Computed values

tetrachloro(2,2'-bipyridine)platinum(IV) (P-1) | r2SCAN+rVV10 | bulk-to-shear modulus ratio: 2.26 | longitudinal sound velocity v_L: 2.92 km/s | v_t: 1.54 km/s | average speed of sound: 1.72 km/s | Debye temp.: 222 K | lower limit of lattice thermal conductivity: 0.63 W/mK
Cs8Ga5H15 (Fd-3) | r2SCAN | E_form: -0.30 eV per atom